{"formula": "InGaZnO₄ (amorphous, low density, 5.53 g/cm³)", "case": "Ga atom (bonded to 4 O; 3.18 Å from the defect) at interstitial H (charge -1; as H on metal; nearest metals Zn at 1.6 Å, Zn at 2.0 Å, Zn at 2.6 Å, Ga at 3.1 Å and Ga at 3.2 Å)", "xc": "r2SCAN meta-GGA", "remark": "not checked against measurements; a learned potential made the glass; usually not the lowest form at this charge; without the cell's charged background, about 0.2 eV higher per unit of positive charge; with the core hole its sign may differ", "ΔEB(Ga 1s, initial state) with respect to the pristine-film Ga average [eV]": -0.16, "initial-state Ga 1s core-level binding energy shift relative to the same atom in the defect-free structure [eV]": -0.11}
{"formula": "otherwise clean mixed-dimer GaP(001)-(2×4) surface", "case": "reaction CH3* → CH3(g) (desorption of a radical) at a surface Ga atom, next to an unterminated P atom, 2.36 nm² supercell", "xc": "r2SCAN+rVV10", "remark": "not checked against measurements", "energy cost of desorption [eV]": 1.36}